Q: What does LDA on r²SCAN+rVV10 geometries give for a freestanding (110)-oriented rutile TiO2 (P42/mnm) film 6 cation layers thick (2×1 cell, bare, doped with 1 Hf for Ti per 38 Å² cell, dopants in the outermost cation layer) (remark: not checked against measurements)?
A: The solution energy (taking up monoclinic HfO2 and giving off rutile TiO2) is 0.623 eV per Hf and the change on doping in the vacuum-level step (face near the dopants minus far face) is 0.19 eV.